## Co2CeSi2 in I4/mmm, tetragonal, (100) facet, 5.8 Å film
r²SCAN results
WF: 4.02 eV

## ceria (ceric oxide) in Fm-3m, cubic
GGA-PBEsol results
length of lattice vector a: 5.398 angstrom
ρ: 7.269 g/cm³
avg. NN distance r_NN: 2.337 angstrom
separation of the closest pair of atoms: 2.337 angstrom
observed: a = 5.4 Å (fluorite, powder, X-ray diffraction), density 7.2 g/cm³ (theoretical (fully dense))